With DFT-r2SCAN, we obtain for InGa6As5Sb2 (Imm2) (-1% biaxial strain in the (001) plane) a strain energy of 1.668 meV/atom and a half-trace of the in-plane stress tensor (compression negative) of -1.081 GPa. With DFT-PBEsol, we obtain for Pt₃GeSi₂ (C222) (fixed Pt₃PdSi₂ cell) a DOS within ~0.2 eV of E_F of 0.340 states/eV per atom, an isotropically averaged Drude plasma energy of 6.529 eV and a directionally averaged resistivity–mean free path product of 10.08 10⁻¹⁶ Ω m².